{"compound": "BaO12Sr2Y6", "space_group": "P-6", "system": "(10-10) surface plane, terminated by 2 O, with BaY2 beneath, from the bulk band edges", "method": "HSE06 hybrid DFT", "E_vac − E_CBM [eV]": 2.5}